* hexagonal gallium mononitride, interstitial Be adjacent to an Al-on-Ga substitution (Be_{i}–Al_{Ga}), charge +2, Cs symmetry, local vibrational mode: the 3rd highest of 10 found about its light atoms: r²SCAN (remark: further local modes may be missing) mode kinetic energy fraction on N at 1.83 Å from the defect's Al 0.43, fraction of the mode's kinetic energy localized on the defect's Al atom 0.25, mode kinetic energy fraction on N at 1.85 Å from the defect's Al 0.11, fraction of the mode's kinetic energy localized on the defect's Be atom 0.02, angle of the mode eigenvector to the crystallographic c axis at the defect's aluminum atom 48 deg